BaNbSbO6 (P-31c), at 600 K
functional: r²SCAN
frequency below which heat is carried in 100 nm grains (50%): 63 cm-1
frequency below which heat is carried in 100 nm grains (90%): 282 cm-1

ordered Cd0.5Zn0.5Se (R3m, #160), evaluated at temperature T = 300 K
functional: r2SCAN+rVV10
frequency below which heat is carried in 100 nm grains (50%): 48 cm-1
frequency below which heat is carried in 100 nm grains (90%): 106 cm-1

LaHfSbO6 (P312), at 300 K
functional: r²SCAN
frequency below which heat is carried in 100 nm grains (50%): 69 cm-1
frequency below which heat is carried in 100 nm grains (90%): 241 cm-1

ordered Ba0.5Sr0.5CuO2 (Amm2, #38), evaluated at temperature T = 300 K
functional: r²SCAN
frequency below which heat is carried in 100 nm grains (50%): 75 cm-1
frequency below which heat is carried in 100 nm grains (90%): 290 cm-1

ZnSr2N2 (I4/mmm, #139), evaluated at temperature T = 600 K
functional: r²SCAN
frequency below which heat is carried in 100 nm grains (50%): 88 cm-1
frequency below which heat is carried in 100 nm grains (90%): 195 cm-1

NiMn2Ti3P6O24 (R3, #146), evaluated at temperature T = 300 K
functional: r2SCAN+U
frequency below which heat is carried in 100 nm grains (50%): 69 cm-1
frequency below which heat is carried in 100 nm grains (90%): 194 cm-1

MnZr4P6O24 (R-3, #148), evaluated at temperature T = 300 K
functional: r2SCAN+U
frequency below which heat is carried in 100 nm grains (50%): 63 cm-1
frequency below which heat is carried in 100 nm grains (90%): 258 cm-1

Ca5Ge2P6 (Pbam), at 300 K
functional: r²SCAN
frequency below which heat is carried in 100 nm grains (50%): 81 cm-1
frequency below which heat is carried in 100 nm grains (90%): 174 cm-1

Mg14ZnCoO16 (P4/mmm), at 300 K
functional: r2SCAN+U
frequency below which heat is carried in 100 nm grains (50%): 220 cm-1
frequency below which heat is carried in 100 nm grains (90%): 429 cm-1

PdYAs (Pnma, #62), evaluated at temperature T = 300 K
functional: r²SCAN
frequency below which heat is carried in 100 nm grains (50%): 52 cm-1
frequency below which heat is carried in 100 nm grains (90%): 150 cm-1

thallium gallium ditelluride (I4/mcm, #140), evaluated at temperature T = 300 K
functional: r2SCAN+rVV10
frequency below which heat is carried in 100 nm grains (50%): 56 cm-1
frequency below which heat is carried in 100 nm grains (90%): 196 cm-1

caesium tetrafluoroaluminate (P-62m, #189), evaluated at temperature T = 300 K
functional: r²SCAN
frequency below which heat is carried in 100 nm grains (50%): 177 cm-1
frequency below which heat is carried in 100 nm grains (90%): 416 cm-1